{"compound": "SrEuSi₂N₄", "space_group": "I-4, tetragonal", "method": "r²SCAN", "theoretical minimum direct band gap [eV]": 1.29}
{"compound": "CaSe2O5", "space_group": "C2/c", "method": "HSE06", "theoretical minimum direct band gap [eV]": 5.03, "theoretical band gap with SOC [eV]": 4.93}
{"compound": "Ba₃BP₃O₁₂", "space_group": "Ibca, orthorhombic", "method": "HSE06", "theoretical minimum direct band gap [eV]": 6.89, "theoretical band gap with SOC [eV]": 6.88}
{"compound": "delta-LiAlO₂", "method": "HSE06", "theoretical minimum direct band gap [eV]": 8.32, "theoretical band gap with SOC [eV]": 8.10}
{"compound": "YbYV₂O₈", "space_group": "I-4m2, tetragonal", "method": "HSE06", "theoretical minimum direct band gap [eV]": 4.49}
{"compound": "Pb₂FeO₂BrCl", "space_group": "Cm, monoclinic", "method": "HSE06", "theoretical minimum direct band gap [eV]": 3.07, "theoretical band gap with SOC [eV]": 2.51}
{"compound": "K4CdV5O15Cl", "space_group": "P4", "method": "HSE06", "theoretical minimum direct band gap [eV]": 3.58, "theoretical band gap with SOC [eV]": 3.54}
{"compound": "C₁₆H₁₂BrFO₂S", "space_group": "P-1, triclinic", "method": "HSE06", "theoretical minimum direct band gap [eV]": 4.49, "theoretical band gap with SOC [eV]": 4.41}